Simulation summary

## C-type yttrium oxide, complex formed by a F-on-O substitution and a Hf-on-Y substitution, charge state -1, total spin 1/2, Y site with CN = 6 (avg. Y–O 2.28 Å), point group ≈ C1
HSE06 results
net unpaired spin on all fluorine atoms combined: 0.00 electrons
net unpaired spin on all hafnium atoms combined: 0.00 electrons
net unpaired spin on all oxygen atoms combined: 0.37 electrons
net unpaired spin on all yttrium atoms combined: 0.62 electrons